Formula & Symmetry & System & Theory & Remark & Result \\
\hline
H interstitial defect near the Al$_2$O$_3$–Al$_{0.25}$Ga$_{0.75}$N(0001) interface & - & a-Al$_2$O$_3$ on Ga-face Al$_{0.25}$Ga$_{0.75}$N(0001), interface 1, 5.0 Å into the a-Al$_2$O$_3$, 1 O neighbours for q = +1, 2 Al for q = -1 & HSE06 hybrid DFT & one site in one model; a metastable level; the H stays a proton, with its electrons on the stack's own atoms; its depth differs with its charge; this method missed its lab check; includes rebonding & mass-weighted displacement ΔQ between the charge states (0/-1) 7.9 amu^½ Å \\
the gas-phase dissociation MoFCl4 → MoCl4 + F & - & - & ωB97M-V//ωB97X-D3(BJ) & not checked against measurements & bond dissociation energy at 0 K 3.20 eV \\
pristine TiN(100) & - & C atom (bonded to 3 H and C; one of 2 alike) of intact adsorbed 3-hexyne, adsorbed at a surface density of 0.86 × 10¹⁴ per cm² & RPBE ΔSCF on r2SCAN+rVV10 geometries & its lab check passed, but had no case like this; a bond of the surface opens; the hole is probably overscreened in this small cell & core-level C 1s binding energy (from the Fermi level, calibrated to one measured line) 285.67 eV \\
4H-silicon carbide & #186 & chlorine at the carbon position adjacent to oxygen at an interstitial site, lowest-energy configuration for each charge state & r2SCAN meta-GGA & not checked against measurements & relaxation volume (charge +1, Fermi level at the valence band top) 18.9 Å³; relaxation volume (charge +1, Fermi level at the conduction band bottom) 19.2 Å³; slope of the formation energy with tensile biaxial strain in the (001) plane (charge +1, Fermi level at the valence band top) -481 meV/%; slope of the formation energy with tensile strain under uniaxial stress along [100] (charge +1, Fermi level at the valence band top, minimum over orientations) -238 meV/%; slope of the formation energy with tensile strain under uniaxial stress along [100] (charge +1, Fermi level at the valence band top, maximum over orientations) -101 meV/% \\
a-InGaZnO (In:Ga:Zn = 1:3:6) & - & O atom (bonded to 1 In, 1 Ga and 1 Zn; 2.58 Å from the defect) at an O vacancy (charge 0; the missing O was bonded to 2 Ga and 1 Zn; nearest metals Ga at 1.3 Å, Ga at 1.3 Å, Zn at 3.0 Å, Zn at 3.0 Å and Zn at 3.5 Å) & HSE06 on r2SCAN geometries & such values missed their lab check; a learned potential made the glass; includes a lasting rearrangement of the glass & quadrupole coupling C_Q of ¹⁷O 4.67 MHz \\
antipolar Pbca Hf$_{0.5}$Zr$_{0.5}$O$_2$ co-doped with 3.12% La and 3.12% Ga on the cation sublattice and charge-compensated by 1.56% vacancies on the O sublattice & - & fully relaxed, single Hf$_{15}$Zr$_{15}$LaGaO$_{63}$ SQS & r2SCAN meta-GGA & not checked against measurements & shortest edge of the pseudocubic cell 5.029 Å; middle edge of the pseudocubic cell 5.093 Å; longest edge of the pseudocubic cell 5.249 Å \\
Pca2₁ Hf$_{0.5}$Zr$_{0.5}$O$_2$ with 3.12% Ca on cation sites, compensated by vacancies on 1.56% of O sites & - & unstressed, one Zr$_{16}$Hf$_{15}$CaO$_{63}$ SQS, uniform polarization inversion, polar → tetragonal → reversed polar & DFT-LDA & the same calculation in r2SCAN+rVV10 missed its lab check; real films switch at far lower fields & intrinsic coercive field from the path's steepest slope (forward) 9.3 MV/cm; intrinsic coercive field from the path's steepest slope (backward) 8.5 MV/cm \\
bixbyite In2O3 & Ia-3 & Ta on In's site, on the 24d site with 6 O neighbours at a mean 2.19 Å, with the pure elements as reservoirs & rev-vdW-DF2 with HSE06 band edges & not checked against measurements & formation energy with Fermi level in mid gap -6.29 eV; most stable charge with Fermi level in mid gap 2 e \\
bare Ru(0001) & - & reaction Ru(tmm)(CO)3 → Ru(tmm)(CO)2* + CO* (Ru(tmm)(CO)3 = tricarbonyl(trimethylenemethane)ruthenium) at a full inhibitor layer of 1-hexyne (bound by BuCCH → C6H9* + ½ H2; 6.3 per nm²), 1.57 nm² cell, gas at 10 Pa & transition-state theory on optB88-vdW//r2SCAN+rVV10 & not checked against measurements; from a constrained structure, not a true saddle; with estimated vibrations & Arrhenius activation energy of the reaction from the adsorbed state (250 °C) 7.78 eV; log10 of the rate constant of the reaction from the adsorbed state in s⁻¹ (250 °C) -62.5; log10 of the reaction probability per collision (250 °C) -76.3 \\
alpha-quartz silica & - & aluminum at the silicon position, lowest-energy configuration for each charge state & HSEsol & not checked against measurements & relaxation volume (charge -1, Fermi level at the valence band top) 10.5 Å³; relaxation volume (charge -1, Fermi level at the conduction band bottom) -6.2 Å³; slope of the formation energy with tensile biaxial strain in the (001) plane (charge -1, Fermi level at the valence band top) -44 meV/%; slope of the formation energy with tensile strain under uniaxial stress along [100] (charge -1, Fermi level at the valence band top, minimum over orientations) -27 meV/%; slope of the formation energy with tensile strain under uniaxial stress along [100] (charge -1, Fermi level at the valence band top, maximum over orientations) -4 meV/% \\
a-InGaZnO (In:Ga:Zn = 4:2:3) & - & O atom (neighbours Zn at 1.91 Å (which has 4 O), Zn at 1.92 Å (4 O), Zn at 2.01 Å (4 O), Zn at 2.02 Å (5 O); 2.46 Å from the defect) at interstitial H (charge 0; as H on metal; nearest metals Zn at 1.8 Å, In at 2.0 Å, Zn at 3.1 Å, In at 3.1 Å and Zn at 3.1 Å) & LAK on r2SCAN geometries & a learned potential made the glass; the structure isn't a minimum in HSE06; this form is never the stable one in HSE06 & net s spin on the atom (in its PAW sphere) 0.003 electrons; net p spin on the atom (in its PAW sphere) 0.081 electrons \\
reaction SnH$_2$(C$_2$H$_4$)(g) → SnH$_2$(g) + C$_2$H$_4$(g) & - & - & B2GP-PLYP-D3(BJ)//ωB97X-D3(BJ) & not checked against measurements & bond dissociation energy at 0 K 0.57 eV \\